Calculated properties

* NbW<sub>2</sub>S<sub>3</sub>Se<sub>3</sub> (P3m1, trigonal), vanadium substitutional on Nb, 1 in every 4 substituted: HSE06+D3(BJ) density of states within about 0.4 eV of the Fermi energy 0.077 states/eV per atom, spin polarization near the Fermi level -58.92 %, total magnetic moment per cell 3.719 μ_B, maximum site-projected spin moment 1.503 μ_B
* Chevrel-phase Mo<sub>6</sub>BiSe<sub>8</sub>, Ti substitutional on Mo (Ti<sub>Mo</sub>), 1 in every 12 substituted: MS-PBEl (remark: doubtful: the cells may differ in a second way, such as a distortion that only some of them made, so their differences needn't come from the stated change) density of states within about 0.4 eV of the Fermi energy 0.333 states/eV per atom
* SnZrCl<sub>6</sub> (R-3, rhombohedral): TPSSh calculated largest eigenvalue gap in the neighborhood of the Fermi level 3.001 eV, calculated ε(lowest unoccupied) − ε(highest occupied) 3.001 eV
* Sr<sub>2</sub>AgCu<sub>3</sub>P<sub>4</sub> (P-4m2, tetragonal), neutral P vacancy (V<sub>P</sub>) (site 2 of 3), 30 atoms per supercell, pure elements as reference: MACE-MPA-0 (machine-learned potential) formation enthalpy 0.18 eV
* Rb<sub>2</sub>Te<sub>5</sub> (C2/m, monoclinic): sX-LDA calculated minimum vertical band gap 1.003 eV
* Mg5SSe4 (Immm), (010) surface, 5.4 Å film: r2SCAN surface energy 0.36 J m⁻²
* CoCuSn<sub>6</sub> (R-3, rhombohedral), (10-10) slab, 5.3 Å slab: BEEF-vdW (remark: doubtful: it includes the strain energy of another functional's geometry) surface energy 0.35 J m⁻²
* BiTeS (C2/m, monoclinic), (110) slab, 8.2 Å slab: LDA (remark: doubtful) electron work function 4.47 eV